| Crystal | System | Method | Remark | Quadrupole coupling C_Q of ⁶⁷Zn [MHz] |
|---|---|---|---|---|
| amorphous Ga-Zn oxide (Ga:Zn = 1:2) | Zn atom (bonded to 4 O at 1.93 to 2.10 Å), defect-free, quenched sample 5 | r2SCAN with semicore states | such values missed their lab check; a learned potential made the glass | 36.5 |
| amorphous InZnO_x (In/Zn = 1/2) | Zn atom (bonded to 4 O at 1.95 to 2.03 Å), melt-quench model no. 5, without defects | LAK on r2SCAN geometries | such values missed their lab check; a learned potential made the glass | 23.0 |
| amorphous Ga-Zn oxide (Ga:Zn = 1:5) | Zn atom (bonded to 4 O; 4.00 Å from the defect) at an O vacancy holding two H (charge +2; as one H on metal and a hydroxyl; the missing O was bonded to 4 Zn; nearest metals Zn at 1.9 Å, Zn at 2.0 Å, Zn at 2.4 Å, Zn at 2.7 Å and Zn at 3.5 Å) | HSE06 on r2SCAN geometries | such values missed their lab check; a learned potential made the glass | -22.2 |
| amorphous In-Ga-Zn oxide (In:Ga:Zn = 2:1:3) | Zn atom (bonded to 5 O; to 4 O without the defect; 2.38 Å from the defect) at interstitial H (charge +1; as a hydroxyl; nearest metals Zn at 2.4 Å, Ga at 2.4 Å, In at 2.4 Å, Zn at 2.6 Å and In at 2.7 Å) | LAK on r2SCAN geometries | such values missed their lab check; a learned potential made the glass; includes a lasting rearrangement of the glass | 25.9 |